Calculations on a neutral native carbon interstitial in Si₈C₇Ge (space group F4̄3m, #216) (relative to the pure elements, supercell of 64 atoms) with HSE06 (remark: doubtful: it includes the strain energy of another functional's geometry) yield an E_form of 3.99 eV. Calculations on a neutral phosphorus antisite on the nickel site in HfNi₄P₂ (space group P4₂/mnm, #136) (relative to the pure elements, supercell of 28 atoms) with HSE06 (remark: doubtful: it includes the strain energy of another functional's geometry) yield an E_form of 0.97 eV. Calculations on a neutral tin vacancy in BaAu₂AlSn (space group P4/nmm, #129) (relative to the pure elements, supercell of 30 atoms) with vdW-DF2 (remark: doubtful: it includes the strain energy of another functional's geometry) yield an E_form of -0.37 eV. Calculations on the neutral hydrogen interstitial in InAl₂N₃ (space group Imm2, #44) (relative to the pure elements, supercell of 54 atoms) with vdW-DF2 (remark: doubtful: it includes the strain energy of another functional's geometry) yield an E_form of 2.27 eV. With LDA, we obtain for a neutral S vacancy (next to 2 Pt and 1 S) in PtPdS4 (space group P21/c) (24-atom cell, from the pure elements) (remark: doubtful: it includes the strain energy of another functional's geometry) an E_form of 3.54 eV. Calculations on a neutral Xe interstitial in W2N (space group P63/mmc) (24-atom cell, W-rich) with PET-OMat-S (machine-learned potential) yield an E_form of 18.54 eV. With HSE06, we obtain for a neutral germanium vacancy (site 2 of 3) in Y₂Cu₃GaGe₄ (space group P4̄m2, #115) (relative to the pure elements, supercell of 30 atoms) (remark: doubtful: it includes the strain energy of another functional's geometry) an E_form of 0.65 eV. With r²SCAN+D3(BJ)-ATM, we obtain for a neutral cadmium antisite on the zinc site in CdZn₂STe₂ (space group C222, #21) (relative to the pure elements, supercell of 24 atoms) an E_form of -0.07 eV. Calculations on a neutral aluminum antisite on the gallium site (next to 4 N) in Ga₂Al₆N₇P (space group P3m1, #156) (relative to the pure elements, supercell of 48 atoms) with HSE06 (remark: doubtful: it includes the strain energy of another functional's geometry) yield an E_form of -1.84 eV. With r2SCAN, we obtain for a neutral cobalt vacancy in Ti₃CoPd₂ (space group P4/mmm, #123) (relative to the pure elements, supercell of 24 atoms) (remark: doubtful: it relaxed to a cell whose proportions differ from the given one's by over 8%) an E_form of 1.79 eV. With PBEsol, we obtain for a neutral indium vacancy in Ni₆In₂N (space group Fm3̄m, #225) (relative to the pure elements, supercell of 36 atoms) an E_form of 2.06 eV. Calculations on a neutral O interstitial in Ge8S3Se5 (space group P1) (32-atom cell, from the pure elements) with MACE-MPA-0 (machine-learned potential) (remark: doubtful: it includes the strain energy of another functional's geometry) yield an E_form of -0.45 eV.